Calculations on an In atom (bonded to 6 O; to 5 O without the defect; 2.70 Å from the defect) at an O vacancy holding two H (charge 0; as two H on metals; the missing O was bonded to 4 In; nearest metals In at 1.8 Å, In at 2.4 Å, In at 2.5 Å, In at 3.1 Å and In at 3.7 Å) in a-In2O3 with HSE06 on r2SCAN geometries (remark: such values missed their lab check, which had only other elements; a learned potential made the glass) yield a quadrupole coupling C_Q of ¹¹⁵In of -234 MHz.

With HSE06 on r2SCAN geometries, we obtain for an In atom (neighbours O at 2.08, 2.15, 2.19, 2.24 and 2.30 Å; nearest metal Zn at 3.08 Å; 2.65 Å from the defect) at interstitial H (charge +1; as a hydroxyl; nearest metals Zn at 2.4 Å, In at 2.6 Å, In at 2.7 Å, Zn at 2.9 Å and Zn at 3.0 Å) in amorphous InGaZnO4 quenched at 3 K/ps (remark: such values missed their lab check, which had only other elements; a learned potential made the glass) a quadrupole coupling C_Q of ¹¹⁵In of 212 MHz and a field-gradient asymmetry η of 0.81.

Calculations on an In atom (neighbours O at 2.05, 2.13, 2.19, 2.24 and 2.36 Å; H at 1.91 Å; nearest metal Ga at 3.06 Å; 1.91 Å from the defect) at an O vacancy holding two H (charge 0; as two H on metals; the missing O was bonded to 3 In and 1 Zn; nearest metals In at 2.0 Å, In at 2.2 Å, In at 2.3 Å, Zn at 3.1 Å and Ga at 3.6 Å) in In-Ga-Zn oxide (amorphous, 2:1:1 metal atomic ratio) with DFT (r2SCAN) (remark: such values missed their lab check, which had only other elements; a learned potential made the glass) yield a quadrupole coupling C_Q of ¹¹⁵In of 237 MHz and a field-gradient asymmetry η of 0.81.

Calculations on an In atom (bonded to 6 O at 2.11 to 2.34 Å) in amorphous In-Ga-Zn oxide (In:Ga:Zn = 4:1:1) (defect-free, quenched sample 1) with HSE06 on r2SCAN geometries (remark: such values missed their lab check, which had only other elements; a learned potential made the glass; the sign means little, as η is near 1) yield a quadrupole coupling C_Q of ¹¹⁵In of -199 MHz.

Calculations on an In atom (bonded to 5 O at 2.10 to 2.23 Å) in In-Ga-Zn oxide (amorphous, 10:1:1 metal atomic ratio) (defect-free, quenched sample 4) with HSE06 on r2SCAN geometries (remark: such values missed their lab check, which had only other elements; a learned potential made the glass) yield a quadrupole coupling C_Q of ¹¹⁵In of -160 MHz.

Calculations on an In atom (neighbours O at 2.04, 2.09, 2.31 and 2.37 Å; H at 1.70 Å; nearest metal Zn at 3.14 Å; 1.7 Å from the defect) at an O vacancy holding one H (charge -1; as H on metal; the missing O was bonded to 4 In; nearest metals In at 1.9 Å, In at 2.1 Å, In at 2.3 Å, In at 2.6 Å and Zn at 3.1 Å) in amorphous InZnO_x (In/Zn = 1/1) with LAK on r2SCAN geometries (remark: such values missed their lab check, which had only other elements; a learned potential made the glass; it may ionize in a larger cell; metals trap two of the electrons, and in HSE06 such forms are almost never as stable as charge +1) yield a quadrupole coupling C_Q of ¹¹⁵In of -490 MHz and a field-gradient asymmetry η of 0.32.

With DFT (r2SCAN), we obtain for an In atom (bonded to 5 O; to 6 O without the defect; 3.75 Å from the defect) at an O vacancy holding two H (charge 0; as two H on metals; the missing O was bonded to 2 In, 1 Ga and 1 Zn; nearest metals Zn at 1.9 Å, In at 2.2 Å, Ga at 2.3 Å, In at 2.6 Å and Zn at 3.1 Å) in amorphous In-Ga-Zn oxide (In:Ga:Zn = 2:1:2) (remark: such values missed their lab check, which had only other elements; a learned potential made the glass; includes a lasting rearrangement of the glass) a quadrupole coupling C_Q of ¹¹⁵In of -338 MHz and a field-gradient asymmetry η of 0.83.

With DFT (r2SCAN), we obtain for an In atom (bonded to 5 O; 3.87 Å from the defect) at interstitial H (charge -1; as a hydroxyl; nearest metals Ga at 2.5 Å, In at 2.6 Å, Ga at 2.7 Å, In at 2.7 Å and In at 3.5 Å) in amorphous In-Ga oxide (In:Ga = 1:2) (remark: such values missed their lab check, which had only other elements; a learned potential made the glass; metals trap two of the electrons, and in HSE06 such forms are almost never as stable as charge +1; includes a lasting rearrangement of the glass) a quadrupole coupling C_Q of ¹¹⁵In of -161 MHz and a field-gradient asymmetry η of 0.72.

Calculations on an In atom (bonded to 6 O at 2.07 to 2.30 Å) in In-Ga-Zn oxide (amorphous, 5:1:3 metal atomic ratio) (defect-free, quenched sample 2) with r2SCAN with semicore states (remark: such values missed their lab check, which had only other elements; a learned potential made the glass) yield a quadrupole coupling C_Q of ¹¹⁵In of -220 MHz.

Calculations on an In atom (bonded to 5 O; 3.28 Å from the defect) at an O vacancy holding two H (charge +2; as one H on metal and a hydroxyl; the missing O was bonded to 3 In and 1 Zn; nearest metals Zn at 2.1 Å, In at 2.1 Å, In at 2.2 Å, In at 2.7 Å and Zn at 2.8 Å) in amorphous InZnO_x (In/Zn = 1/3) with DFT (r2SCAN) (remark: such values missed their lab check, which had only other elements; a learned potential made the glass) yield a quadrupole coupling C_Q of ¹¹⁵In of 203 MHz and a field-gradient asymmetry η of 0.77.

Calculations on an In atom (bonded to 6 O at 2.10 to 2.40 Å) in amorphous InGaO_x (In/Ga = 1/1) (defect-free, quenched sample 4) with HSE06 on r2SCAN geometries (remark: such values missed their lab check, which had only other elements; a learned potential made the glass) yield a quadrupole coupling C_Q of ¹¹⁵In of 167 MHz.

Calculations on an In atom (bonded to 6 O at 2.12 to 2.41 Å) in amorphous InZnO_x (In/Zn = 5/1) (defect-free, quenched sample 1) with r2SCAN with semicore states (remark: such values missed their lab check, which had only other elements; a learned potential made the glass) yield a quadrupole coupling C_Q of ¹¹⁵In of -232 MHz.

With LAK on r2SCAN geometries, we obtain for an In atom (bonded to 6 O; 3.42 Å from the defect) at an O vacancy holding two H (charge 0; as two H on metals; the missing O was bonded to 2 In and 2 Zn; nearest metals Zn at 2.1 Å, Zn at 2.2 Å, In at 2.2 Å, In at 2.5 Å and Zn at 3.5 Å) in In-Ga-Zn oxide (amorphous, 1:1:2 metal atomic ratio) (remark: such values missed their lab check, which had only other elements; a learned potential made the glass) a quadrupole coupling C_Q of ¹¹⁵In of -122 MHz.

Calculations on an In atom (bonded to 6 O at 2.10 to 2.31 Å) in In-Ga-Zn oxide (amorphous, 5:1:6 metal atomic ratio) (defect-free, quenched sample 4) with DFT (r2SCAN) (remark: such values missed their lab check, which had only other elements; a learned potential made the glass) yield a quadrupole coupling C_Q of ¹¹⁵In of 140 MHz and a field-gradient asymmetry η of 0.66.

With r2SCAN with semicore states, we obtain for an In atom (bonded to 6 O at 2.10 to 2.44 Å) in In-Ga-Zn oxide (amorphous, 3:1:1 metal atomic ratio) (defect-free, quenched sample 1) (remark: such values missed their lab check, which had only other elements; a learned potential made the glass) a quadrupole coupling C_Q of ¹¹⁵In of 131 MHz.

With HSE06 on r2SCAN geometries, we obtain for an In atom (bonded to 6 O; 3.74 Å from the defect) at an O vacancy holding one H (charge -1; as H on metal; the missing O was bonded to 2 In, 1 Ga and 1 Zn; nearest metals Ga at 2.1 Å, In at 2.1 Å, Zn at 2.4 Å, In at 2.5 Å and In at 3.6 Å) in amorphous In-Ga-Zn oxide (In:Ga:Zn = 3:2:1) (remark: such values missed their lab check, which had only other elements; a learned potential made the glass; metals trap two of the electrons, and in HSE06 such forms are almost never as stable as charge +1; includes a lasting rearrangement of the glass) a quadrupole coupling C_Q of ¹¹⁵In of 147 MHz.

Calculations on an In atom (bonded to 6 O; 2.50 Å from the defect) at interstitial H (charge -1; as a hydroxyl; nearest metals Zn at 2.5 Å, In at 2.5 Å, In at 2.5 Å, In at 2.7 Å and Zn at 2.9 Å) in In-Ga-Zn oxide (amorphous, 4:2:3 metal atomic ratio) with DFT (r2SCAN) (remark: such values missed their lab check, which had only other elements; a learned potential made the glass; it may ionize in a larger cell; metals trap two of the electrons, and in HSE06 such forms are almost never as stable as charge +1) yield a quadrupole coupling C_Q of ¹¹⁵In of -228 MHz and a field-gradient asymmetry η of 0.59.

Calculations on an In atom (bonded to 6 O; 3.04 Å from the defect) at interstitial H (charge -1; as H on metal; nearest metals In at 1.8 Å, In at 2.2 Å, In at 2.5 Å, In at 3.0 Å and In at 3.1 Å) in amorphous In-Ga oxide (In:Ga = 3:1) with HSE06 on r2SCAN geometries (remark: such values missed their lab check, which had only other elements; a learned potential made the glass; usually not the lowest form at this charge) yield a quadrupole coupling C_Q of ¹¹⁵In of 192 MHz.

Calculations on an In atom (bonded to 5 O; 2.94 Å from the defect) at an O vacancy holding two H (charge +2; as one H on metal and a hydroxyl; the missing O was bonded to 1 In and 3 Zn; nearest metals Zn at 1.9 Å, Zn at 2.2 Å, In at 2.3 Å, Zn at 2.8 Å and Zn at 3.1 Å) in amorphous InZnO_x (In/Zn = 1/5) with DFT (r2SCAN) (remark: such values missed their lab check, which had only other elements; a learned potential made the glass) yield a quadrupole coupling C_Q of ¹¹⁵In of 131 MHz and a field-gradient asymmetry η of 0.69.

Calculations on an In atom (bonded to 5 O; 3.78 Å from the defect) at an O vacancy holding one H (charge -1; as H on metal; the missing O was bonded to 2 In and 1 Ga; nearest metals In at 1.4 Å, In at 1.8 Å, Ga at 2.3 Å, Zn at 3.4 Å and Zn at 3.4 Å) in In-Ga-Zn oxide (amorphous, 1:3:2 metal atomic ratio) with LAK on r2SCAN geometries (remark: such values missed their lab check, which had only other elements; a learned potential made the glass; metals trap two of the electrons, and in HSE06 such forms are almost never as stable as charge +1) yield a quadrupole coupling C_Q of ¹¹⁵In of 221 MHz.

Calculations on an In atom (bonded to 6 O; 3.86 Å from the defect) at interstitial H (charge +1; as a hydroxyl; nearest metals Zn at 2.3 Å, In at 2.6 Å, In at 2.6 Å, Zn at 2.6 Å and In at 2.9 Å) in amorphous InZnO_x (In/Zn = 2/1) with LAK on r2SCAN geometries (remark: such values missed their lab check, which had only other elements; a learned potential made the glass) yield a quadrupole coupling C_Q of ¹¹⁵In of -188 MHz.

Calculations on an In atom (neighbours O at 2.16, 2.20, 2.24, 2.24 and 2.27 Å; H at 1.90 Å; nearest metal In at 3.27 Å; 1.9 Å from the defect) at an O vacancy holding two H (charge +2; as one H on metal and a hydroxyl; the missing O was bonded to 4 In; nearest metals In at 2.1 Å, In at 2.2 Å, In at 2.3 Å, In at 2.6 Å and In at 3.6 Å) in amorphous InGaO_x (In/Ga = 2/1) with LAK on r2SCAN geometries (remark: such values missed their lab check, which had only other elements; a learned potential made the glass) yield a quadrupole coupling C_Q of ¹¹⁵In of 77 MHz and a field-gradient asymmetry η of 0.43.